Computed values

KCNSe(010) slab (P21/c), 7.5 Å thick layer
functional: r²SCAN+D3(BJ)-ATM
electron affinity: 1.25 eV

Ge2HfTiO6 (R3m), neutral oxygen vacancy defect (v_O) (site 1 of 2), 40-atom supercell, referenced to the pure elements
functional: r2SCAN meta-GGA
ΔEf: 5.40 eV